First-principles data

At the MVS level, the (010) surface of Y6BSe3S2 (space group C2/m) (5.9 Å film) shows an average DOS within approximately ±0.2 eV of the Fermi level of 0.460 states/eV per atom.
According to BEEF-vdW, CoNi2Si3 (space group P21/m) has a formation enthalpy of -0.44 eV atom⁻¹.
According to HSE06, V2SnO6 (space group Cm) has a maximum local spin moment of 0.854 μB.
According to PBEsol, CsHgBrCl2 (space group P21/m) has a transverse wave speed cT in a polycrystalline solid of 0.879 km s⁻¹ and an elastic-constant Debye temperature TD of 88.26 K.
At the LDA level, Sr2Cu3S2O3 (space group Imm2) shows an average DOS within approximately ±0.4 eV of the Fermi level of 0.475 states/eV per atom.
According to EV93, TiMnCrO6 (space group P312) (remark: not the ground state) has a net spin moment of 0.56 μB per atom.
At the HSE06 level, the (010) surface of SrAgBi (space group Pnma) (9.9 Å film) (remark: doubtful: it includes the strain energy of another functional's geometry) shows a surface energy per unit area of 0.59 J/m2.
At the MS-B86bl level, Y3Co2 (space group P-3m1) shows a theoretical band gap of 0.00 eV.
According to PBEsol, manganese incorporated on the iron sublattice (MnFe) in Ba2RuFeO6 (space group Fm-3m) (on 1 of 4 sublattice sites) (remark: not the ground state) has an a of 7.917 angstrom, a ⟨d⟩ from the doped site to its 6 NNs of 1.947 angstrom and a volume change per atom of -0.774 %.
At the r2SCAN level, Hf7ZrV6Fe6W4 (space group R3m) shows a cell volume per atom of 16.1 A^3/atom.
According to HSE06, copper incorporated on the zinc sublattice (CuZn) in ZnTa2N4 (space group I41/amd) (on 1 of 4 sublattice sites) (remark: doubtful: it includes the strain energy of another functional's geometry) has a substitution energy E_sub of 2.62 eV.
According to LDA, a neutral vacant yttrium site (VY) (site 1 of 2) in Y2Sc3InN6 (space group Pm) (calculated in a cell of 24 atoms) (remark: doubtful: the moment doesn't fit the electron count, so bands are partly filled on this k-mesh) has a total magnetic moment per cell of 0.582 μB and a maximum local spin moment of 0.145 μB.
At the HSE06@PBE level, a (100) slab of BZrN2Cl (space group I-4m2) (5.9 Å thin film) shows a CBM depth below vacuum of 3.45 eV.
According to MS-B86bl, a (110) slab of HfTiNbSi6 (space group Imm2) (9.1 Å thin film) (remark: doubtful: it includes the strain energy of another functional's geometry) has a surface energy per unit area of 1.58 J/m2.
According to r2SCAN, silver incorporated on the ruthenium sublattice (AgRu) in HfRuCo2B (space group P2/m) (on 1 of 6 sublattice sites) has an a of 3.872 angstrom, a unit cell dimension b of 3.873 angstrom, a lattice constant c of 4.082 angstrom, a ⟨d⟩ from the doped site to its 2 NNs of 2.071 angstrom and a volume change per atom of 0.775 %.
According to r2SCAN+SOC, RuPt2 (space group I4/mmm) has a cell volume per atom of 14.7 A^3/atom.